We ran DFT (PBEsol) on Ba3Ta4O12 in Im-3m and found that its bulk modulus is 203 GPa.

We ran MACE-MPA-0 (machine-learned potential) on Mn6SiGeC2 in I-42m and found that its bulk modulus is 160 GPa.

When a neutral N vacancy (VN) in tetragonal CaNRh in P42/mmc (24-atom host supercell, chemical potentials taken from the elemental phases) is calculated with DFT (PBEsol), the defect formation energy is 3.14 eV.

We ran DFT (r2SCAN) on a (101)-oriented surface of tetragonal IrNiSn4 in P4/mmm (3.6 Å thick film) and found that its mean distance to the nearest neighbour is 2.671 Å, its distance between the film's outermost nuclei is 1.633 Å and its shortest distance between two atoms is 2.649 Å.

When Sn replacing Al (SnAl) in cubic AlIrW6 in Pm-3 (site fraction 1/4) is calculated with SCAN (remark: doubtful: it includes the strain energy of another functional's geometry), the substitution energy is 1.79 eV.

When rhombohedral PdPtSi4 in R-3m is calculated with SevenNet-0 (machine-learned potential), the volume is 16.4 Å³/atom.

We ran DFT (r2SCAN) on Zn replacing Cu (ZnCu) in cubic AlCoCuTi in F-43m (site fraction 1/8) and found that its density of states within about 0.4 eV of the Fermi level is 0.699 states/eV per atom.

We ran hybrid DFT (HSE06) on triclinic CNbTa3 in P-1 and found that its density of states within about 0.4 eV of the Fermi level is 0.552 states/eV per atom.